PBEsol run on cubic TaRuCoGa (F-43m) finished: electronic density of states near the Fermi level (within about 0.2 eV) = 0.520 states/eV per atom, average Fermi velocity = 2.725 10⁵ m/s, DOS spin polarization near EF = 56.23 %, Hill-averaged shear modulus GH = 71.75 GPa, VRH-averaged elastic modulus E = 195.7 GPa, stiffness matrix element C11 = 287.6 GPa
PBEsol run on CoNi2, (001)-oriented slab, approximately 12 Å thick, {111} in cubic notation, with iron replacing the outermost nickel finished: electronic density of states near the Fermi level (within about 0.2 eV) = 1.026 states/eV per atom, DOS spin polarization near EF = -61.98 %, highest spin magnetic moment among all atomic sites = 2.652 μB
optB86b-vdW run on hexagonal CaScB4 (P6/mmm) finished: electronic density of states near the Fermi level (within about 0.2 eV) = 0.226 states/eV per atom
SCAN+rVV10 run on Au2GeSb (R-3m), (11-20) surface, 4.0 Å film finished: electronic density of states near the Fermi level (within about 0.2 eV) = 0.396 states/eV per atom
rVV10+SOC run on UB2C (Pmma), (001) surface, 4.1 Å film finished: electronic density of states near the Fermi level (within about 0.2 eV) = 1.652 states/eV per atom
PBEsol run on hexagonal Hf3Co2Au3 (P-62m), (10-10) face, 18.0 Å thick film finished: electronic density of states near the Fermi level (within about 0.2 eV) = 0.619 states/eV per atom
r2SCAN run on orthorhombic Mo2N (Pmmn), (100) face, 5.7 Å thick film finished: electronic density of states near the Fermi level (within about 0.2 eV) = 0.510 states/eV per atom
r2SCAN run on LaNiSnSi (Cmcm), (001) surface, 8.6 Å film finished: electronic density of states near the Fermi level (within about 0.2 eV) = 0.552 states/eV per atom
r2SCAN run on TaCoAl2 (P4/mmm), (110) surface, 10.0 Å film finished: electronic density of states near the Fermi level (within about 0.2 eV) = 0.446 states/eV per atom, DOS spin polarization near EF = -4.40 %, highest spin magnetic moment among all atomic sites = 1.292 μB
r2SCAN run on orthorhombic Sc3Si (Pnma), (001) face, 8.4 Å thick film finished: electronic density of states near the Fermi level (within about 0.2 eV) = 1.234 states/eV per atom
r2SCAN-L run on cubic ScZrRu2 (Fm-3m) finished: electronic density of states near the Fermi level (within about 0.2 eV) = 0.432 states/eV per atom, average Fermi velocity = 6.664 10⁵ m/s
PBEsol run on cubic TiVRhGa (F-43m), (110) face, 8.6 Å thick film finished: electronic density of states near the Fermi level (within about 0.2 eV) = 0.805 states/eV per atom, DOS spin polarization near EF = 22.04 %, highest spin magnetic moment among all atomic sites = 2.094 μB
PBEsol run on Au2Ag12In5, (100)-oriented slab, ≈13-Å-thick layer with the outermost In substituted by Sn, indices in the ordered crystal's lattice basis finished: electronic density of states near the Fermi level (within about 0.2 eV) = 0.348 states/eV per atom
PBEsol run on orthorhombic CrRu3 (Pmmn), (100) face, 8.4 Å thick film finished: electronic density of states near the Fermi level (within about 0.2 eV) = 1.115 states/eV per atom
rMS-RPBEl run on tetragonal AuAl (P4/nmm), (101) face, 8.8 Å thick film finished: electronic density of states near the Fermi level (within about 0.2 eV) = 0.381 states/eV per atom
r2SCAN run on tetragonal Y4Sc3 (I4/mmm) finished: electronic density of states near the Fermi level (within about 0.2 eV) = 1.672 states/eV per atom
HSEsol run on tetragonal Co5Ga4Al (P4/mmm), (110) face, 8.0 Å thick film finished: electronic density of states near the Fermi level (within about 0.2 eV) = 0.385 states/eV per atom
PBEsol run on TaReSi (P-62m), (10-10) surface, 17.8 Å film finished: electronic density of states near the Fermi level (within about 0.2 eV) = 0.504 states/eV per atom
HSE06 run on Ir3Se2Te4 (C2/m), (100) surface, 9.7 Å film finished: electronic density of states near the Fermi level (within about 0.2 eV) = 0.384 states/eV per atom
HSE06 run on trigonal AgCuAl4 (P3m1), (11-20) face, 8.5 Å thick film (remark: doubtful) finished: electronic density of states near the Fermi level (within about 0.2 eV) = 0.243 states/eV per atom
HSE06 run on Ta5Co (C2/m), (100) surface, 4.8 Å film (remark: doubtful: the cells may be in different spin or electronic states, so their differences needn't come from the stated change) finished: electronic density of states near the Fermi level (within about 0.2 eV) = 0.516 states/eV per atom
HSE06 run on Sc5ZrIn4 (P4/mmm) finished: electronic density of states near the Fermi level (within about 0.2 eV) = 0.606 states/eV per atom
PBEsol run on orthorhombic CsKPt2O4 (Amm2), (010) face, 10.2 Å thick film finished: electronic density of states near the Fermi level (within about 0.2 eV) = 0.527 states/eV per atom
r2SCAN run on Ti2SnN, (11-20) film, about 8 Å thick (on the ordered crystal's own axes), with Ge for the outermost Sn finished: electronic density of states near the Fermi level (within about 0.2 eV) = 0.557 states/eV per atom, DOS spin polarization near EF = -1.53 %, highest spin magnetic moment among all atomic sites = 0.267 μB